Simulation summary

Zr3VFe4 in P4/mmm by r2SCAN → 11 component of the elastic stiffness tensor in Voigt notation 208 GPa, 12 component of the elastic stiffness tensor in Voigt notation 56.6 GPa, 13 component of the elastic stiffness tensor in Voigt notation 60.4 GPa, 33 component of the elastic stiffness tensor in Voigt notation 200 GPa, 44 component of the elastic stiffness tensor in Voigt notation 37.8 GPa, 66 component of the elastic stiffness tensor in Voigt notation 48.0 GPa
Au3Cs8Br4Cl in R-3m, rhombohedral by r2SCAN+rVV10 → occupation n_5p per Cs atom 6.0, occupied Cs 5p band center relative to the valence band maximum -7.29 eV, occupation n_5d per Au atom 10, occupied Au 5d band center relative to the valence band maximum -1.10 eV, occupation n_4p per Br atom 5.8, occupied Br 4p band center relative to the valence band maximum -1.33 eV
Pd5SrSi2 in Immm, orthorhombic by r2SCAN → Vzz(Sr) -0.93 ×10²¹ V/m², asymmetry parameter η of the Sr EFG tensor 0.35, abs(CQ) for Sr 6.87 MHz, highest Sr NQR frequency 1.13 MHz, Vzz(Si) 2.99 ×10²¹ V/m², asymmetry parameter η of the Si EFG tensor 0.35
La2YSe4 in Cmcm by HSE06 → calculated electronic band gap 0.00 eV
Sn5IrCa in P4/mmm, tetragonal by r2SCAN → total DOS at the Fermi energy calculated with SOC 0.33 per eV per atom
Sr6ZnIn5 in Cmmm by r2SCAN → imaginary dielectric function ε2 (interband only) at 0.5 eV 37, imaginary dielectric function ε2 (interband only) at 0.75 eV 18, imaginary dielectric function ε2 (interband only) at 1 eV 14, imaginary dielectric function ε2 (interband only) at 1.25 eV 17, imaginary dielectric function ε2 (interband only) at 1.5 eV 17, imaginary dielectric function ε2 (interband only) at 2 eV 11
AlMnSi in I4mm, tetragonal by r2SCAN → valence-band hole effective mass within the ab plane 0.87 mₑ
FrNaCl2 in P4/nmm by r2SCAN + spin-orbit coupling → band gap Eg including spin-orbit coupling (r2SCAN) 5.25 eV
SnZnKCs in P21/m, monoclinic by r2SCAN → dNN(Zn–Sn) 2.58 angstrom, dNN(K–Sn) 3.65 angstrom, dNN(Cs–Zn) 3.85 angstrom
Mn5Si in Cmmm, orthorhombic by r2SCAN → imaginary dielectric function ε2 (interband only) at 3 eV 15, imaginary dielectric function ε2 (interband only) at 5 eV 9.4
Ru3Sc4Ge in R-3m, rhombohedral by r2SCAN → intraband plasma frequency 3.94 eV, root mean square (RMS) electron velocity on the Fermi surface 4.80 ×10⁵ m/s, ρ·λ 16.0 ×10⁻¹⁶ Ω m², plasma frequency along the direction where it is lowest 3.68 eV, Drude plasma energy (maximum over directions) 4.06 eV, resistivity–mean free path product along the best axis 15.1 ×10⁻¹⁶ Ω m²
MoTiF6 in C2/m, monoclinic by r2SCAN+U → electron effective mass along [100] 4.7 mₑ, effective electron mass along c* 5.8 mₑ